With HSE06 hybrid DFT, we obtain for a tin-on-gallium substitution next to an interstitial hydrogen atom in wurtzite gallium mononitride (spin-1/2 center with charge +1, near-Cs symmetry) (remark: this charge is never the stable one) a net spin on all the Ga atoms of 0.06 electrons, a net spin on all the H atoms of 0.05 electrons, a net spin on all the N atoms of 0.50 electrons and a net spin on all the Sn atoms of 0.39 electrons.
With r2SCAN ΔSCF on r2SCAN+rVV10 geometries, we obtain for a Si atom (in H5O3Si2; bonded to H, O and Si, and to O of the surface) of the adsorbed product of the step O-SiH2(SiH3)* + O3 → O-SiH(SiH3)(OOOH)* (earlier: Si3H8 binds at O-H and loses SiH3 as SiH4) on α-cristobalite SiO2(101) with 4.9 single silanols per nm² (coverage 0.61 per nm²) (remark: not checked against measurements; the product may have lower forms) a core-level Si 2p3/2 binding-energy shift (relative to Si bonded to 2 H and 2 Si in gaseous Si3H8) of 1.15 eV, an initial-state part of the Si 2p3/2 shift (relative to Si bonded to 2 H and 2 Si in gaseous Si3H8) of 1.35 eV and a final-state (screening) part of the Si 2p3/2 shift (relative to Si bonded to 2 H and 2 Si in gaseous Si3H8) of -0.20 eV.
Calculations on an O atom (bonded to 3 In and 1 Ga; 3.46 Å from the defect) at an O vacancy (charge 0; the missing O was bonded to 2 Ga and 1 Zn; nearest metals Ga at 1.5 Å, Ga at 1.7 Å, Zn at 2.1 Å, Ga at 3.2 Å and In at 3.5 Å) in a-In–Ga–Zn–O with cation ratio In:Ga:Zn = 10:1:1 with HSE06 on r2SCAN geometries (remark: such values missed their lab check; a learned potential made the glass; it may ionize in a larger cell) yield a quadrupole coupling C_Q of ¹⁷O of 3.67 MHz.
With HSE06 hybrid DFT, we obtain for C_O-H complex near the a-HfO<sub>2</sub>/a-In<sub>3</sub>GaZn<sub>2</sub>O<sub>8</sub> interface (2.5 Å into the a-In<sub>3</sub>GaZn<sub>2</sub>O<sub>8</sub> from interface 1) (remark: one site in one model) a net spin moment (charge state +1) of 0.00 μB.
With binary-encounter-Bethe (BEB) theory on G0W0 levels//ωB97X-D3(BJ), we obtain for gaseous MoO(acac)2 (name: bis(acetylacetonato)oxomolybdenum) (remark: not checked against measurements) a total electron-impact ionization cross section at 8 eV of 0.521 Å², a total electron-impact ionization cross section at 10 eV of 1.34 Å², a total electron-impact ionization cross section at 12 eV of 2.78 Å², a total electron-impact ionization cross section at 15 eV of 6.27 Å², a total electron-impact ionization cross section at 20 eV of 14.4 Å² and a total electron-impact ionization cross section at 30 eV of 26.4 Å².
Calculations on Mg on B's site next to O on N's site in h-BN (space group P63/mmc) (at the measured lattice, charge 0, atom: B with 1 O at 1.41 Å and 2 N at 1.43 to 1.44 Å, 1.4 Å from the defect) with PBEsol ΔSCF on r2SCAN geometries (remark: such values missed their lab check, which had only other elements) yield a core-level B 1s binding-energy shift (relative to the perfect crystal) of 0.99 eV.
Calculations on an O atom (bonded to 2 In and 1 Ga; 3.94 Å from the defect) at an O vacancy holding two H (charge 0; as two H on metals; the missing O was bonded to 3 In and 1 Ga; nearest metals In at 2.1 Å, Ga at 2.2 Å, In at 2.4 Å, In at 2.4 Å and Ga at 3.7 Å) in a-In–Ga–Zn–O with cation ratio In:Ga:Zn = 3:2:1 with LAK on r2SCAN geometries (remark: such values missed their lab check; a learned potential made the glass) yield a quadrupole coupling C_Q of ¹⁷O of 4.03 MHz.
With transition-state theory on r2SCAN+rVV10, we obtain for atomic neon (one atom) on free-standing pristine ML 1H-MoTe<sub>2</sub> (remark: not checked against measurements; rough, by a factor of ten or more; no tunnelling) a log10 of the rate of crossing the barrier through the sheet in s⁻¹ (per opening, from the gas at 1 bar, 25 °C) of -87.0, a log10 of the prefactor for crossing the barrier through the sheet in s⁻¹ (per opening, from the gas at 1 bar, 25 °C) of 5.7, a log10 of the rate of crossing the barrier through the sheet in s⁻¹ (per opening, from the gas at 1 bar, 400 °C) of -35.1 and a log10 of the prefactor for crossing the barrier through the sheet in s⁻¹ (per opening, from the gas at 1 bar, 400 °C) of 5.9.
With harmonic transition-state theory on RPBE//rev-vdW-DF2, we obtain for CH<sub>3</sub>CCH<sub>2</sub>N(CH<sub>3</sub>)CH<sub>3</sub>(ads) → N(CH<sub>3</sub>)<sub>2</sub>(ads) + CH<sub>3</sub>CCH<sub>2</sub>(ads) on Ni<sub>2</sub>Al<sub>3</sub>(10-11) with Al termination a log10 of the forward rate constant in s⁻¹ (200 °C) of 8.4, a log10 of the forward rate constant in s⁻¹ (300 °C) of 9.6, a log10 of the forward rate constant in s⁻¹ (400 °C) of 10.4 and a log10 of the backward rate constant in s⁻¹ (300 °C, per site at unit coverages) of 1.9.
With optB88-vdW//rev-vdW-DF2, we obtain for the HCOOH* → HCO* + OH* elementary step on iridium (111) with 3.1 acac ligands per square nanometre (1.61 nm² cell, acac: acetylacetonate) (remark: the same calculation in rev-vdW-DF2 missed its lab check on clean surfaces' barriers; the layer rearranges into a lower form than its reference; the layer has a lower arrangement that the search missed; counts from the reactant's rearranged layer; the top may be too high, as its layer is in a higher form than the reactant's; the search may have missed a lower arrangement of the layer) an activation barrier from the adsorbed reactant of 0.98 eV.
With TASK, we obtain for an O vacancy near the interface of Al2O3 on In-terminated InP(001) (3.3 Å into the amorphous Al2O3 from interface 2, the lower cation-terminated (001) face of InP against Al2O3, at a site bonded to 3 Al) (remark: one site in one model; one charge is only metastable; a nearby site is lower; a lower state of another sort isn't counted; includes a wider rearrangement of the stack; a lower structure may be missing; the same calculation in HSE06 missed its lab check) a transition level above valence band of InP (+2/+1) of 2.47 eV.
With rev-vdW-DF2, we obtain for the Ti<sub>5</sub>Si<sub>3</sub>(0001) slab with one Sb atom substituted at the Ti site 1.1 Å below its Si/Ti-terminated surface (Sb moves off-site on relaxation) (remark: this method missed its lab check on pure metals; not fully relaxed; metastable, as a structure with a displaced host atom lies over 1 eV lower) a substitution energy (Sb taken from gaseous SbH3 minus 3/2 H2, Ti returned to solid Ti) of 0.15 eV and a segregation energy (from the like site 3.8 Å deep, negative if this site is favored) of -1.54 eV.
With HSE06 hybrid DFT, we obtain for a zirconium-on-aluminum substitution in 2H-aluminium nitride (charge 0, spin 1/2, about Cs symmetry, nucleus: Al with 4 N at 1.87 to 1.91 Å, 3.3 Å from the atom with the most spin) (remark: the isotropic part lacks core polarization) an isotropic ²⁷Al hyperfine coupling a of 18.6 MHz and an axial ²⁷Al hyperfine coupling b (A∥ = a + 2b) of 1.54 MHz.
With LC-ωPBE + transition-state theory with a kT/h prefactor, we obtain for a Si dangling bond bonded to two O atoms and one Si atom near the interface between SiO<sub>2</sub> and Si(111) (1.4 Å into the amorphous SiO2 from interface 1, total charge 0, reaction: Si• + NH3 → Si-NH2 + H) (remark: one path at one site in one model; the bonds that change differ from those named; the released atom ends up bonded, not free; only one step of a longer route, starting from an intermediate; not checked against measurements) a log10 of the zero-point-corrected reverse rate per second (at 125 °C) of 7.7 and a log10 of the zero-point-corrected reverse rate per second (at 400 °C) of 10.1.
With r2SCAN meta-GGA, we obtain for a nitrogen-on-oxygen substitution next to a strontium-on-zirconium substitution in monoclinic zirconium(IV) oxide (charge -1, at a 3-fold site of O, C1 symmetry, local vibrational mode: the only one, mainly a stretch of O-N) (remark: may lie within the host's longitudinal optical band) a share of the mode's kinetic energy (on the defect's N) of 0.57 and a share of the mode's kinetic energy (on an O 1.52 Å from the defect's N) of 0.32.
With LAK on r2SCAN geometries, we obtain for an In atom (bonded to 5 O; 2.62 Å from the defect) at interstitial H (charge -1; as a hydroxyl; nearest metals In at 2.6 Å, Ga at 2.7 Å, In at 2.8 Å, Ga at 2.8 Å and In at 2.8 Å) in a-In–Ga–Zn–O with cation ratio In:Ga:Zn = 2:2:1 (remark: such values missed their lab check, which had only other elements; a learned potential made the glass; metals trap two of the electrons, and in HSE06 such forms are almost never as stable as charge +1; includes a lasting rearrangement of the glass) a quadrupole coupling C_Q of ¹¹⁵In of -297 MHz.